Relaxed structures from a DFT study of a free-standing 0.49 nm thick (110) film of Ni (Fm-3m); 4 atomic layers

They can include metastable forms, forms that only their symmetry keeps from distorting, and reference structures, such as a clean host or a free molecule. Many lattices were held, and may come from another functional.

A film (4 Ni atoms, net moment 2.7 μB), relaxed in PBEsol:
4
Lattice="2.4478 0 0 0 3.4617 0 0 0 18.7" pbc="T T F"
Ni 1.224 1.731 7.612
Ni 0 0 8.701
Ni 1.224 1.731 9.999
Ni 0 0 11.087
